First-principles data

Rb$_2$Mg$_2$H$_4$ClF (space group I4/mmm, tetragonal); DFT (r2SCAN); volumetric mass density 2.867 g/cm³; avg. NN distance r$_{NN}$ 2.307 angstrom; lattice parameter a 5.974 angstrom; lattice constant c 9.023 angstrom; F–neighbour distance averaged over the 2 closest atoms 2.048 angstrom; Cl–neighbour distance averaged over the 2 closest atoms 2.463 angstrom
WNbGeSi$_3$ (space group P4/mmm, tetragonal); vdW-DF-cx; heat of formation -0.38 eV per atom
Sc-V-Ru compound Sc$_3$VRu$_4$ (space group P4/mmm, tetragonal); hybrid DFT (HSE06); elastic stiffness constant C$_{33}$ 338.6 GPa; elastic stiffness constant C$_{44}$ 72.82 GPa; Poisson's ratio (Voigt–Reuss–Hill average) 0.286; longitudinal sound velocity v$_l$ (polycrystalline) 6.188 km s⁻¹; polycrystalline shear wave velocity 3.389 km s⁻¹; Debye temperature from elastic constants 452.5 K
Ba$_2$Cu$_2$HfSe$_3$S$_2$ (space group C2/m, monoclinic); DFT-PBEsol; polycrystalline shear wave velocity 2.115 km s⁻¹; Debye temperature from elastic constants 247.2 K
Rb$_2$In$_2$SiGe$_3$O$_{12}$ (space group P1, triclinic), same cell size and shape as K$_2$In$_2$SiGe$_3$O$_{12}$; DFT (r2SCAN); static dielectric constant ε$_0$ 7.6
potassium strontium rhodium fluoride (KSrRhF$_6$) (space group P312, trigonal); HISS (remark: without LO-TO splitting); highest phonon wavenumber at q = 0 (without LO–TO splitting) 552 cm^-1
cesium lithium mercury telluride (CsLiHgTe$_2$) (space group I$\bar{4}$m2, tetragonal); PET-MAD-S 1.6 (machine-learned potential); elastic stiffness constant C$_{44}$ 11.31 GPa; Poisson's ratio (Voigt–Reuss–Hill average) 0.240; longitudinal sound velocity v$_l$ (polycrystalline) 2.474 km s⁻¹; polycrystalline shear wave velocity 1.446 km s⁻¹; Debye temperature from elastic constants 147.1 K
Ca-La-Cu-Ga compound CaLaCuGa (space group F$\bar{4}$3m, cubic); PET-MAD-S 1.6 (machine-learned potential); longitudinal sound velocity v$_l$ (polycrystalline) 3.819 km s⁻¹; polycrystalline shear wave velocity 2.092 km s⁻¹; Debye temperature from elastic constants 239.6 K
GaBr$_2$I (space group C2/m, monoclinic); rev-vdW-DF2 (remark: without LO-TO splitting); highest phonon wavenumber at q = 0 (without LO–TO splitting) 162 cm^-1
Ge$_3$C (space group Imm2, orthorhombic); DFT-PBEsol; heat of formation 0.63 eV per atom
cesium silver gold oxide (Cs$_6$AgAuO$_2$) (space group P$\bar{6}$m2, hexagonal); SevenNet-0 (machine-learned potential); lowest zone-centre optic mode frequency (negative when imaginary) 12.91 cm^-1
cesium potassium indium iodide (Cs$_2$KInI$_4$) (space group P2/m, monoclinic); r2SCAN+rVV10 (remark: doubtful); m$_h$* (harmonic average over directions) 1.190 m₀
GeSnSSe (space group Cm, monoclinic); hybrid DFT (HSE06) (remark: doubtful: it relaxed to a cell whose proportions differ from the given one's by over 8%); volume 25.2 A^3/atom
HfZrPd2 (space group Pmmm); PET-OMAD-S (machine-learned potential) (remark: doubtful); B$_0$ 138 GPa
InGa$_4$N$_2$As$_3$ (space group R3m, rhombohedral), pressure: 1.5 GPa; DFT (LDA); computed VBM–CBM gap 0.00 eV
magnesium zinc chloride (Mg$_3$ZnCl$_8$) (space group C2, monoclinic); DFT (r2SCAN) (remark: doubtful: it relaxed to a cell whose proportions differ from the given one's by over 8%); static dielectric constant ε$_0$ 4.2
Al$_5$P$_2$AsN$_2$ (space group I$\bar{4}$m2, tetragonal); DFT-PBEsol; conduction-band effective mass 0.35 m₀
lanthanum indium silicide (La$_2$InSi) (space group P4/mmm, tetragonal); DFT (r2SCAN); DOS within ~0.2 eV of E$_F$ 0.597 states/eV per atom; average Fermi velocity 4.447 10⁵ m/s; Drude ħω_p (rms average over x, y and z) 3.858 eV; in-plane Drude plasma frequency 3.812 eV; c-axis Drude plasma frequency 3.949 eV; direction-averaged resistivity scaling figure of merit (ρ$_{0λ}$) 18.35 10⁻¹⁶ Ω m²
magnesium zinc oxide (Mg$_2$Zn$_3$O$_5$) (space group I4/mmm, tetragonal); hybrid DFT (HSE06); computed VBM–CBM gap 3.43 eV [expt.: Zn0.6Mg0.4O (alloy, wurtzite, P63mc): optical gap 4.35 eV (film, 298 K, approximate, excitonic absorption edge, barrier layers, optical transmittance)]
palladium nickel telluride (PdNiTe$_4$) (space group P2/m, monoclinic), +2.25% [001]/[010] shear strain; PBEsol+DMFT; maximum long-time d-shell magnetic moment in the paramagnetic phase 0.078 Bohr magnetons; instantaneous d-shell moment (maximum over sites) 1.012 Bohr magnetons; ratio of the quasiparticle effective mass to the band mass 1.092
Zr-Mo-Ir compound Zr$_3$MoIr$_2$ (space group Cmmm, orthorhombic), same cell size and shape as Ti$_3$MoIr$_2$; hybrid DFT (HSE06); DOS within ~0.2 eV of E$_F$ 0.363 states/eV per atom
NaGeAs (space group P3m1); DFT (r2SCAN); volume 23.5 A^3/atom
Rb$_2$HfBr$_4$I$_2$ (space group C2/m, monoclinic), +2.4% [010] uniaxial strain; hybrid DFT (HSE06); computed VBM–CBM gap 3.80 eV
In4GaP4As (space group I-4m2); DSH; computed direct band gap 1.312 eV
Ir-In-Al compound Ir$_3$In$_2$Al (space group P4/mmm, tetragonal), biaxially strained by +3.6% in the (001) plane; hybrid DFT (HSE06); computed VBM–CBM gap 0.00 eV
Ca-Co-Au compound Ca$_2$Co$_3$Au (space group R$\bar{3}$m, rhombohedral), biaxially strained by +2% in the (10$\bar{1}$0) plane; PBEsol+DMFT; computed VBM–CBM gap 0.00 eV
Hf-Ir-Cu compound HfIr$_2$Cu (space group P4/mmm, tetragonal); hybrid DFT (HSE06); elastic stiffness constant C$_{13}$ 198.8 GPa; elastic stiffness constant C$_{33}$ 346.9 GPa; elastic stiffness constant C$_{44}$ 134.8 GPa; Poisson's ratio (Voigt–Reuss–Hill average) 0.299; longitudinal sound velocity v$_l$ (polycrystalline) 4.716 km s⁻¹; polycrystalline shear wave velocity 2.524 km s⁻¹
Cs$_2$CdGeS$_4$ (space group I$\bar{4}$, tetragonal); SCAN; volume 30.6 A^3/atom
tetragonal MnN, uniaxial ε_[110] = +3%, ε$_⊥$ = 0; AM05; DOS within ~0.4 eV of E$_F$ 0.431 states/eV per atom; max. atomic spin moment m$_s$ 3.222 Bohr magnetons [expt.: unstrained MnN (θ, tetragonally distorted rocksalt, I4/mmm): ordered moment 3.3 μB (for Mn, 298 K, neutron powder diffraction)]
NbW2Mo2C5 (space group P3m1); DFT-PBEsol; lowest zone-centre optic mode frequency (negative when imaginary) 94.62 cm^-1; ab-plane electron-phonon resistivity at 300 K 15.31 μΩ-cm; phonon-limited electrical resistivity ρ$_c$ at 300 K 52.07 μΩ-cm; dimensionless electron–phonon coupling λ$_{el}$-ph 0.298; electronic mean free path ℓ at 300 K 9.944 nm
magnesium mercury zinc telluride (Mg$_2$HgZnTe$_4$) (space group Pmm2, orthorhombic); hybrid DFT (HSE06); lowest zone-centre optic mode frequency (negative when imaginary) 28.75 cm^-1
Zn2GeSiSb2As2 (space group C2); DFT (r2SCAN); computed VBM–CBM gap 0.29 eV